Computed values

Rb₂GeS₃ (C2/m), S-on-Ge antisite by r²SCAN+rVV10 with HSE06 band edges → transition level ε(2-/-) measured from the VBM 2.62 eV, transition level ε(2-/-) measured down from the CBM 0.77 eV
hexagonal La2O3 (P-3m1), Hf on La's site by HSE06 (remark: shallow levels aren't counted) → highest stable charge state 1 e, minimum stable defect charge q -1 e
CaNb(PO4)2 (C2/m), (001) surface, ending in half a plane of Ca over O, from the bulk band edges by HSE06 → IP 3.8 eV
Zr2SbP (P63/mmc), (10-11) surface, ending in Zr over P and, on the other side, ending in Sb over Zr and P by r2SCAN → averaged surface energy E_surf 1.44 J/m², half the trace of the mean surface stress tensor (tensile positive) 0.8 N/m
Ba₄Zr₃TiO₁₂ (P4/mmm), (100) face, Zr₃TiO₈-terminated, with Ba₄O₄ beneath and, on the other side, Ba₄O₄-terminated, with Zr₃TiO₈ beneath by r2SCAN → averaged surface energy E_surf 1.11 J/m², filled surface-state level above Ev 0.98 eV, half the trace of the mean surface stress tensor (tensile positive) 1.7 N/m
LiTbSe₂ (R-3m), Tb vacancy by r²SCAN with HSE06 band edges (remark: further charges may be stable; 4f levels left out) → transition level ε(2-/+) measured from the VBM 0.71 eV, transition level ε(2-/+) measured down from the CBM 1.59 eV, transition level ε(3-/2-) measured from the VBM 0.72 eV, transition level ε(3-/2-) measured down from the CBM 1.58 eV
AlICl₆ (P2₁), Al vacancy by r²SCAN+rVV10 with HSE06 band edges → transition level ε(0/+) measured from the VBM 0.58 eV, donor ionization energy (0/+) 2.84 eV, acceptor ionization energy (-/0) 1.30 eV, transition level ε(-/0) measured down from the CBM 2.12 eV, transition level ε(2-/-) measured from the VBM 2.63 eV, transition level ε(2-/-) measured down from the CBM 0.79 eV
diopside-type CaMgGe₂O₆, Mg-on-Ca antisite, at the chemical potential limit most favorable to the defect by r²SCAN with HSE06 band edges → charge-state 0 formation energy (EF at the VB maximum) 0.45 eV
FeSnRuO₆ (P4₂nm), (110) face, terminated by O (out of 3 O), with 2 O (out of 3 O) and Fe₂Sn₂Ru₂O₆ beneath by r2SCAN → O surface-atom displacement along the outward normal, referenced to the slab center -0.06 Å
BiScTe₃ (R3m), Bi vacancy by r²SCAN+rVV10 with HSE06 band edges → acceptor ionization energy (-/0) 0.01 eV, transition level ε(-/0) measured down from the CBM 1.28 eV, transition level ε(2-/-) measured from the VBM 0.03 eV, transition level ε(2-/-) measured down from the CBM 1.26 eV, transition level ε(3-/2-) measured from the VBM 0.07 eV, transition level ε(3-/2-) measured down from the CBM 1.22 eV
Ga₂VMoO₆ (C2/c), (001) face, terminated by 3 O, with Ga beneath, from the bulk band edges by r²SCAN+U → IP 5.4 eV
zincblende BP (F-43m), Cu at an interstitial site, at the chemical potential limit most favorable to the defect by r²SCAN with HSE06 band edges → E_form (EF at midgap) 4.00 eV
BaCuScTe₂Se (Cmcm), Mg substitutional on Cu, at the chemical potential limit most favorable to the defect by r²SCAN+rVV10 with HSE06 band edges (remark: further charges may be stable) → charge-state +1 formation energy (EF at the VB maximum) 0.14 eV, charge-state 0 formation energy (EF at the VB maximum) 1.13 eV
LaTa₃O₉ (C2/m), La vacancy by r²SCAN with HSE06 band edges → transition level ε(3-/2-) measured from the VBM 0.85 eV, transition level ε(3-/2-) measured down from the CBM 2.94 eV
SrZnAsF (P4/nmm), F vacancy, at the chemical potential limit most favorable to the defect by r²SCAN with HSE06 band edges → E_form (EF at midgap) 0.73 eV
In₆WO₁₂ (R-3), F substitutional on O, crystallographic site 18f, atomic coordinates (0.02, 0.18, 0.88) by HSE06 (remark: further charges may be stable) → transition level ε(0/+) measured from the VBM 3.70 eV, donor ionization energy (0/+) 0.06 eV